First-principles data

Sn on Ga's site with added F near the interface of amorphous SiO2 on amorphous InGaZnO4 (model 2), 3.9 Å into the amorphous InGaZnO4 from interface 1 / HSE06 (remark: one site in one model; not checked against measurements) / E_bind (> 0 if bound) relative to interstitial F 7.0 Å into amorphous InGaZnO4, E_F at VBM (a-InGaZnO4): -3.20 eV / E_bind (> 0 if bound) relative to interstitial F 7.0 Å into amorphous InGaZnO4, E_F at mid-gap (a-InGaZnO4): -0.12 eV / F dissociation energy to interstitial F 7.0 Å into a-InGaZnO4, E_F at the CBM of a-InGaZnO4: -0.12 eV